Simulation summary

rhombohedral Li5Co3O8 [#166]
functional: r²SCAN
E_f: -1.74 eV atom⁻¹

orthorhombic HfCoGe [#62]
functional: GGA-PBE
calculated density: 11.24 g/cm^3
signed distance to the hull of all other phases (positive above): -61 meV atom⁻¹
atomization energy per atom: 5.71 eV atom⁻¹
electronic DOS g(EF): 0.82 per eV per atom

trigonal InZrSe3 [#164]
functional: r2SCAN+rVV10
net magnetic moment μ: 0.00 μB/atom

tetragonal NiPdSi [#129], no spin
functional: r²SCAN
calculated density: 8.51 g/cm^3
atomization energy per atom: 5.12 eV atom⁻¹
electronic DOS g(EF): 0.13 per eV per atom

monoclinic La4N2Se3 [#15]
functional: r²SCAN
cell volume per atom: 25.6 A^3/atom

CsEuZnO3 [Cmcm]
functional: r²SCAN
remark: the magnetic order is undecided
net magnetic moment μ: 1.00 μB/atom

monoclinic Na2Ca2ThO5 [#12]
functional: r²SCAN
remark: without LO-TO splitting
highest-frequency Γ mode without LO–TO splitting: 618 1/cm

monoclinic Ti2TeCl4 [#15]
functional: r2SCAN+U+rVV10
E_f: -1.54 eV atom⁻¹

trigonal Rb2TlLu2F9 [#164]
functional: HSE
cell volume per atom: 17.7 A^3/atom

trigonal cobalt(II) fluoride [#164]
functional: r2SCAN+U
calculated density: 4.26 g/cm^3
experiment: CoF2 (P42/mnm): density 4.46 g/cm³ (298 K)

monoclinic strontium pyroarsenate [#12]
functional: r2SCAN+rVV10
shear modulus: 25 GPa
E: 67 GPa

monoclinic Sr2NbN3 [#15]
functional: r²SCAN
cell volume per atom: 17.7 A^3/atom